Crystal & System & Method & Remark & Result \\
\hline
a-GeSe & reaction Ge-Ge + HF → Ge-F + H-Ge of one molecule with one Ge-Ge bond, arithmetic mean across 3 typical bonds & PBE0-D3(BJ) on r2SCAN+rVV10 geometries & the same calculation in r2SCAN+rVV10 missed its lab check on reaction energies; a learned potential made the glass; many such bonds gave no path & reaction energy (from the free gas and the empty glass, negative if favourable) 0.45 eV \\
amorphous In-Ga-Zn-O (In:Ga:Zn = 1:4:1) & O atom (bonded to 1 In and 2 Ga; 3.20 Å from the defect) at interstitial H (charge -1; as a hydroxyl; nearest metals Ga at 2.4 Å, In at 2.4 Å, Ga at 2.5 Å, Zn at 2.6 Å and Ga at 2.7 Å) & r²SCAN & not checked against measurements; a learned potential made the glass; metals trap two of the electrons, and in HSE06 such forms are almost never as stable as charge +1; without the cell's charged background, about 0.2 eV higher per unit of positive charge; with the core hole its sign may differ & initial-state O 1s binding-energy shift (relative to its element's mean in the defect-free film) -0.14 eV; initial-state O 1s binding-energy shift (relative to the same atom without the defect) -0.06 eV \\